We ran RPA@PBEsol//r2SCAN+rVV10 on the reaction OH(surface) + HBr(g) → Br(surface) + H2O(g) on hydroxylated monoclinic ZrO2(001), with 7.5 bridging OH per nm², after replacing 7.5 OH per nm² by Br (1.07 nm² cell) (remark: not checked against measurements) and found that its integral reaction energy at this coverage, averaged from zero coverage is 0.08 eV.

We ran r2SCAN+rVV10 on a Si dangling bond (backed by three Si, a centre of the Pb family) near the interface of Si(110) topped by SiO2 and then HfO2 (0.6 Å into the Si from interface 4, the lower (110) face of Si against SiO2, total charge 0, reaction: Si• + H2 → Si-H + H) (remark: one path at one site in one model; the same calculation in HSE06 missed its lab check) and found that its reaction energy from isolated reactants to isolated products is 1.22 eV.

We ran RPBE on grain-boundary diffusion of Ca along the Σ11 (113)[1-10] symmetric tilt boundary of fcc Rh (remark: the same calculation in r2SCAN missed its lab check) and found that its E_seg relative to the most stable bulk Rh site (negative = bound) is -0.67 eV.

When wurtzite-type AlN with zinc substituted on 8.33% and zirconium on 8.33% of the cation sites ((0001) film, εxx = εyy = +3%, single SQS cell (Al40Zn4Zr4N48), lowest unconstrained switching pathway found, 48 f.u. switched) is calculated with DFT (PBEsol) (remark: not checked against measurements), the transition-state energy for polarization switching, relative to the initial polar state is 62.9 meV per formula unit.

We ran PBEsol ΔSCF on r2SCAN+rVV10 geometries on a surface Ti atom (bonded to 8 Si, and to C and Ru of the adsorbate; level with the adsorbate-free surface's top heavy atom; one of 2 alike) beside intact adsorbed RuCp2 on bare TiSi2 (001) substrate (C54 phase) (adsorption density 0.64 nm⁻²) (remark: its lab check passed, but had no case like this; the thin slab distorts; the surface is metastable, as it has a lower form; partly dissociated, with a bond stretched by over 18%; its calibration, in a metal, may not carry over; a bond of the surface opens) and found that its Ti 2p3/2 BE (vs. EF, one-point calibration to experiment) is 453.97 eV.

We ran r2SCAN molecular dynamics on the recoil ejection of Hf from the surface of reconstructed clean m-HfO2(001) surface, subsequently with S substituted for O at 0.9 nm⁻² (kick along the outward normal to the Hf atom, which has 5 Hf-O and 1 Hf-S bonds to the surface and lies 0.88 Å below the highest atom, 1.06 nm² cell at 0 K, one trajectory after a recoil of 15.38 eV, the departing fragment being the kicked atoms with any ligands that hung on them, less any that have broken away) (remark: may be off, as the trajectory didn't conserve energy well) and found that its total on-site magnetic moment of the departing fragment's atoms at 14.25 fs is 0.00 μB, its total on-site magnetic moment of the departing fragment's atoms at 26.31 fs is 0.00 μB, its total on-site magnetic moment of the departing fragment's atoms at 42.06 fs is 0.00 μB, its total on-site magnetic moment of the departing fragment's atoms at 59.28 fs is 0.00 μB, its total on-site magnetic moment of the departing fragment's atoms at 74.28 fs is 0.00 μB and its total on-site magnetic moment of the departing fragment's atoms at 100.18 fs is 0.00 μB.

We ran DFT (PBEsol) on the Mg–vacancy complex (Mg_Zn–Vac_Zn) in zinc-blende ZnS (most stable configuration on the diffusion path) (remark: a rival form or path lies close; not checked against measurements) and found that its lowest eigenvalue of the elastic dipole tensor in charge state -2, with the Fermi level at the VBM (positive for lattice expansion) is -3.1 eV, its second-largest principal value of the elastic dipole tensor Pij at q = -2 with the Fermi level at the valence band edge (positive sign for expansion) is -2.5 eV and its P1 in the -2 charge state for EF = Ev (elastic dipole principal values ordered P1 ≥ P2 ≥ P3, positive for dilatation of the crystal) is -2.3 eV.

We ran HSE06 on r2SCAN geometries on an O atom (bonded to 3 In; 3.61 Å from the defect) at an O vacancy (charge +2; the missing O was bonded to 2 In and 1 Ga; nearest metals In at 2.2 Å, In at 2.2 Å, Ga at 2.9 Å, In at 3.1 Å and Ga at 3.2 Å) in amorphous In-Ga-O with In:Ga = 2:1 (remark: such values missed their lab check; a learned potential made the glass) and found that its ¹⁷O C_Q is 6.61 MHz.

When Si(CH3)3(N(C(CH3)(NCH3))(CH3)) adsorbed on Ni(111) is calculated with optB88-vdW//rev-vdW-DF2 (remark: the same calculation in rev-vdW-DF2 missed its lab check on binding energies), the ΔG of adsorption at 200 °C and a pressure of 10 Pa, harmonic adsorbate model is 0.15 eV, the ΔG of adsorption at 300 °C and a pressure of 10 Pa, harmonic adsorbate model is 0.51 eV and the ΔG of adsorption at 400 °C and a pressure of 10 Pa, harmonic adsorbate model is 0.86 eV.

When the hcp-Ru Σ7 (0001) twist GB with Mn at the boundary (taking the place of ruthenium atoms, 0.75 solute atoms per square nanometre) is calculated with LDA + Landauer transport (remark: the same calculation in r2SCAN missed its lab check on pure metals' clean boundaries; what a magnetic solute adds depends strongly on the functional; may not be converged), the solute contribution to the specific grain boundary resistance is 0.012 fΩ m², the area-normalized resistance is 0.634 fΩ m², the electron reflection coefficient R (mean) is 51.6 % and the area-normalized Landauer conductance is 0.8141 ×10¹⁵ S/m².

When monolayer GaS on a polar monolayer of CuGaP2Se6 (√3×√3 on 1×1 cells, rotated by 30°, the polar layer strained to fit, the polar layer's dipole away from GaS, which lies on its side without the Cu) is calculated with r2SCAN+rVV10 (remark: not checked against measurements), the VBM relative to the vacuum level above, at Γ of the folded supercell Brillouin zone is -5.736 eV, the layer 1 contribution to the VBM (layers counted from the bottom) is 100 %, the layer 2 contribution to the VBM (layers counted from the bottom) is 0.00 %, the lowest conduction band energy (at Γ of the folded supercell zone) minus the top vacuum energy is -4.418 eV, the proportion of the conduction-band-edge state localised in layer 1 from the bottom is 96 % and the proportion of the conduction-band-edge state localised in layer 2 from the bottom is 4 %.

When a Zr atom (bonded to 4 Cl, and to 3 O of the surface) of intact adsorbed ZrCl4 on (001)-oriented anatase TiO2 after surface hydroxylation (4.7 × 10¹⁴ terminal OH groups/cm²) (adsorption density 0.78 nm⁻²) is calculated with r2SCAN on r2SCAN+rVV10 geometries (remark: the real surface's full reconstruction is left out), the ground-state q_Bader(Zr) is 2.53 e, the Bader atomic charge q(Zr) in the core-hole final state, hole charge counted is 2.49 e and the gain in QTAIM electron population of the adsorbate due to the core hole (exaggerates the charge transfer) is 0.51.